With DFT (r2SCAN), we obtain for the 193Ir Mössbauer spectrum of FeRh$_{2}$Ir$_{9}$ in No. 123 a mean isomer shift δ with respect to metallic iridium of 0.28 mm/s.

With DFT (r2SCAN), we obtain for the 193Ir Mössbauer spectrum of Sr$_{4}$Ir$_{3}$C$_{5}$ in No. 12 a mean isomer shift δ with respect to metallic iridium of 0.62 mm/s.

Calculations on the 193Ir Mössbauer spectrum of Sc3Ir4Ga in Pmmm with DFT (r2SCAN) yield a mean isomer shift δ with respect to metallic iridium of 0.40 mm/s.

Calculations on the 193Ir Mössbauer spectrum of Ir5Al6 in Immm with DFT (r2SCAN) yield a mean isomer shift δ with respect to metallic iridium of -0.14 mm/s.

With DFT (r2SCAN), we obtain for the 193Ir Mössbauer spectrum of Hf$_{3}$Ir$_{6}$Si$_{5}$ in No. 59 a mean isomer shift δ with respect to metallic iridium of 0.06 mm/s.

Calculations on the 193Ir Mössbauer spectrum of Sc$_{5}$TiIr$_{6}$ in No. 71 with DFT (r2SCAN) yield a mean isomer shift δ with respect to metallic iridium of 1.15 mm/s.

With DFT (r2SCAN), we obtain for the 193Ir Mössbauer spectrum of VWIr$_{6}$ in No. 123 a mean isomer shift δ with respect to metallic iridium of 0.52 mm/s.

Calculations on the 193Ir Mössbauer spectrum of La$_{2}$TiIr$_{4}$Ga$_{3}$ in No. 115 with DFT (r2SCAN) yield a mean isomer shift δ with respect to metallic iridium of 0.87 mm/s.

Calculations on the 193Ir Mössbauer spectrum of MoRhIr2 in Amm2 with DFT (r2SCAN) yield a mean isomer shift δ with respect to metallic iridium of 0.71 mm/s.

Calculations on the 193Ir Mössbauer spectrum of MnIr$_{3}$ in No. 12 with DFT (r2SCAN) yield a mean isomer shift δ with respect to metallic iridium of 0.32 mm/s.

With DFT (r2SCAN), we obtain for the 193Ir Mössbauer spectrum of NbIr$_{6}$Zn$_{5}$ in No. 65 a mean isomer shift δ with respect to metallic iridium of -0.73 mm/s.

Calculations on the 193Ir Mössbauer spectrum of Ti$_{2}$Ir$_{6}$B in No. 123 with DFT (r2SCAN) yield a mean isomer shift δ with respect to metallic iridium of 0.18 mm/s.